Computed values

Task: estimate the r2SCAN on HSE06 geometries result for Sc on Zr's site next to interstitial H in monoclinic ZrO2 (space group P21/c) (charge -1, spin 1/2, about C1 symmetry, nucleus: Zr with 7 O at 2.09 to 2.26 Å, 3.35 Å from the atom with the most spin) (remark: hardly checked against measurements for such a metal; this charge is never the stable one; the orbital term is left out, and may be large; the isotropic part lacks core polarization; in a test radical the isotropic part was over 25% off the all-electron value).
Answer: ⁹¹Zr anisotropic hyperfine coupling constant b (A∥ = a + 2b) -4.95 MHz